Calculated properties

[r2SCAN+U] UIn₂NaI₆ (space group R3, #146): In 5s electron count per atom (filled states) = 2.0, mean energy of the filled indium 5s states measured from the valence band edge = -3.23 eV, In 5p electron count per atom (filled states) = 0.9, U 6d electron count per atom (filled states) = 1.8, U 5f electron count per atom (filled states) = 3.2, mean energy of the filled uranium 5f states measured from the valence band edge = -0.17 eV
[r²SCAN] V₂ZrBaO₈ (space group P3̄m1, #164): Ba 5p electron count per atom (filled states) = 5.9, mean energy of the filled barium 5p states measured from the valence band edge = -10.28 eV, Zr 4d electron count per atom (filled states) = 1.7, mean energy of the filled zirconium 4d states measured from the valence band edge = -3.17 eV, V 3d electron count per atom (filled states) = 2.9, mean energy of the filled vanadium 3d states measured from the valence band edge = -2.94 eV
[r2SCAN+rVV10] C₄H₇NO₄ (space group C2/c, #15): N 2p electron count per atom (filled states) = 4.0, mean energy of the filled nitrogen 2p states measured from the valence band edge = -6.80 eV
[r2SCAN+rVV10] Bi₃SbTe₂ (space group C2/c, #15): Sb 5p electron count per atom (filled states) = 3.4, centroid of the occupied Sb 5p PDOS (EF = 0) = -2.94 eV, Te 5s electron count per atom (filled states) = 1.9, centroid of the occupied Te 5s PDOS (EF = 0) = -11.67 eV, Te 5p electron count per atom (filled states) = 4.2, centroid of the occupied Te 5p PDOS (EF = 0) = -3.33 eV
[r2SCAN+rVV10] GeSiAsP (space group P3m1, #156): Ge 4s electron count per atom (filled states) = 1.3, mean energy of the filled germanium 4s states measured from the valence band edge = -9.88 eV, Ge 4p electron count per atom (filled states) = 2.6, Si 3p electron count per atom (filled states) = 2.5, As 4s electron count per atom (filled states) = 1.7, mean energy of the filled arsenic 4s states measured from the valence band edge = -10.85 eV
[r2SCAN+rVV10] C₁₀H₆AgNO₂ (space group P1̄, #2): N 2p electron count per atom (filled states) = 3.5, mean energy of the filled nitrogen 2p states measured from the valence band edge = -4.65 eV, H 1s electron count per atom (filled states) = 0.7, mean energy of the filled hydrogen 1s states measured from the valence band edge = -6.53 eV
[r2SCAN+rVV10] Cd₂Cu₂Ba₃Sb₄ (space group P3̄m1, #164): Sb 5s electron count per atom (filled states) = 1.8, mean energy of the filled antimony 5s states measured from the valence band edge = -9.40 eV, Sb 5p electron count per atom (filled states) = 4.7, mean energy of the filled antimony 5p states measured from the valence band edge = -2.47 eV
[r²SCAN] VNaOF₄ (space group P2₁/c, #14): V 3d electron count per atom (filled states) = 2.7, mean energy of the filled vanadium 3d states measured from the valence band edge = -2.82 eV, O 2p electron count per atom (filled states) = 4.4, mean energy of the filled oxygen 2p states measured from the valence band edge = -1.13 eV, F 2p electron count per atom (filled states) = 5.6, mean energy of the filled fluorine 2p states measured from the valence band edge = -1.88 eV
[r2SCAN+rVV10] C6H20Br2N2O2 (space group P-1): N 2p electron count per atom (filled states) = 3.0, mean energy of the filled nitrogen 2p states measured from the valence band edge = -6.76 eV, Br 4p electron count per atom (filled states) = 5.7, mean energy of the filled bromine 4p states measured from the valence band edge = -0.34 eV
[r2SCAN+rVV10] RuPbCl₆ (space group C2/m, #12): Pb 6s electron count per atom (filled states) = 2.0, mean energy of the filled lead 6s states measured from the valence band edge = -7.04 eV, Pb 6p electron count per atom (filled states) = 1.2, Ru 4d electron count per atom (filled states) = 6.3, mean energy of the filled ruthenium 4d states measured from the valence band edge = -3.26 eV, Cl 3p electron count per atom (filled states) = 5.3
[r²SCAN] Na2TbMoO4(PO4) (space group Ibca): Tb 5d electron count per atom (filled states) = 1.2, mean energy of the filled terbium 5d states measured from the valence band edge = -2.89 eV, Mo 4d electron count per atom (filled states) = 3.4, mean energy of the filled molybdenum 4d states measured from the valence band edge = -3.22 eV, P 3p electron count per atom (filled states) = 1.0, mean energy of the filled phosphorus 3p states measured from the valence band edge = -4.67 eV
[r²SCAN] BaIn4Ga3 (space group P4/mmm): Ga 4s electron count per atom (filled states) = 1.1, centroid of the occupied Ga 4s PDOS (EF = 0) = -6.68 eV, Ga 4p electron count per atom (filled states) = 2.3, centroid of the occupied Ga 4p PDOS (EF = 0) = -3.35 eV